Formula, Case, Theory, Remark, "ΔEB(Zn 1s, initial state) with respect to the pristine-film Zn average [eV]", Initial-state ΔBE(Zn 1s) vs. the same atom without the defect [eV]
amorphous phase of In-Ga-Zn-O with 5:1:3 cation stoichiometry, "Zn atom (bonded to 4 O; 3.65 Å from the defect) at an O vacancy (charge +2; the missing O was bonded to 1 In, 1 Ga and 1 Zn; nearest metals Ga at 1.8 Å, Zn at 2.1 Å, In at 2.4 Å, Zn at 3.3 Å and In at 3.4 Å)", r²SCAN, "not checked against measurements; a learned potential made the glass; without the cell's charged background, about 0.2 eV higher per unit of positive charge; with the core hole its sign may differ", 0.57, 0.19
"indium zinc oxide (amorphous, 1 In per 2 Zn)", "Zn atom (bonded to 4 O; 3.18 Å from the defect) at interstitial H (charge -1; as a hydroxyl; nearest metals Zn at 2.5 Å, Zn at 2.6 Å, Zn at 2.7 Å, Zn at 2.8 Å and Zn at 2.9 Å)", r²SCAN, "not checked against measurements; a learned potential made the glass; it may ionize in a larger cell; metals trap two of the electrons, and in HSE06 such forms are almost never as stable as charge +1; includes a lasting rearrangement of the glass; without the cell's charged background, about 0.2 eV higher per unit of positive charge; with the core hole its sign may differ", -0.46, -0.47
"indium zinc oxide (amorphous, 2 In per 1 Zn)", "Zn atom (bonded to 4 O; to 5 O without the defect; 3.87 Å from the defect) at an O vacancy (charge +2; the missing O was bonded to 1 In and 3 Zn; nearest metals Zn at 1.9 Å, Zn at 2.3 Å, Zn at 2.4 Å, In at 2.5 Å and In at 3.3 Å)", r²SCAN, "not checked against measurements; a learned potential made the glass; without the cell's charged background, about 0.2 eV higher per unit of positive charge; with the core hole its sign may differ", -0.03, -0.03